Computed values

According to HISS, CaZnSi in P-6m2, no. 187 has a computed VBM–CBM gap of 0.00 eV.

At the HSE06 level, Cs2PdS2 in Cmc21, no. 36 ((100) in-plane biaxial strain of -3.6%, no out-of-plane cell relaxation) shows a computed VBM–CBM gap of 2.22 eV.

According to r²SCAN, PbRu2S6 in P-31m (at 2 GPa) has a computed VBM–CBM gap of 0.00 eV.

According to HSE06, Cd4S3Se in Pm (+3% shear strain between [100] and [001]) has a computed VBM–CBM gap of 1.91 eV.

At the r2SCAN+D3(BJ)-ATM level, NbSn2Se2S4 in C2/m, no. 12 ((001) in-plane biaxial strain of -0.75%) shows a computed VBM–CBM gap of 0.00 eV.

According to HSE06, FeCo4Pd in P6/mmm, no. 191 has a computed VBM–CBM gap of 0.00 eV.

According to HSE06, FeC4O4 in Ibam (on the lattice of RuC4O4) has a computed VBM–CBM gap of 2.70 eV.

According to rVV10, CTe2 in Cmce, no. 64 has a computed VBM–CBM gap of 0.27 eV.

At the MN12-SX level, HgInSb in C2/m, no. 12 shows a computed VBM–CBM gap of 0.00 eV.

According to r²SCAN, Cu5Sn4 in I4/mmm, no. 139 has a computed VBM–CBM gap of 0.00 eV.

At the GLLB-SC level, Al6Se5S in P3m1, no. 156 ((0001) in-plane biaxial strain of +3%, no out-of-plane cell relaxation) shows a computed VBM–CBM gap of 2.44 eV.

According to B3LYP, SnPtS4 in P3m1, no. 156 ((0001) in-plane biaxial strain of -3%) has a computed VBM–CBM gap of 2.09 eV.

At the LDA level, C6H4Br2O2Se in Pc, no. 7 (at p = 1 GPa) shows a computed VBM–CBM gap of 2.78 eV.

According to r2SCAN+D3(BJ), C14H12O8S4 in P-1, no. 2 has a computed VBM–CBM gap of 0.92 eV.

According to PBEsol+DMFT, Mg2InVO6 in R3 has a computed VBM–CBM gap of 2.46 eV.

At the DSH level, Cu2I4BrCl in Pm, no. 6 shows a computed VBM–CBM gap of 1.90 eV.

According to HISS, Cr2CdC in R3m, no. 160 (remark: doubtful: the cell isn't fully relaxed) has a computed VBM–CBM gap of 0.00 eV.

At the HSE06 level, Cu2InAlSe4 in Aem2 shows a computed VBM–CBM gap of 0.70 eV.

According to HSE06, spinel ZnGa2O4 in Fd-3m (+0.8% uniaxial strain along [001]) has a computed VBM–CBM gap of 4.31 eV.

At the LDA (VWN) level, ScAlSi2 in P-3m1 (on the lattice of YAlSi2) shows a computed VBM–CBM gap of 0.00 eV.

At the HSE06 level, Pt6AlIn in I4/mmm shows a computed VBM–CBM gap of 0.00 eV.

According to OFR2, W2MoSe2Te4 in P3m1, no. 156 has a computed VBM–CBM gap of 0.20 eV.

According to HSE06, Sr2Pd3ZnGe4 in P-4m2, no. 115 (uniaxial ε_[001] = +1%, ε⊥ = 0) has a computed VBM–CBM gap of 0.00 eV.

At the WC level, CdBH5 in C2/c, no. 15 ((001) in-plane biaxial strain of -1.5%, no out-of-plane cell relaxation) shows a computed VBM–CBM gap of 2.18 eV.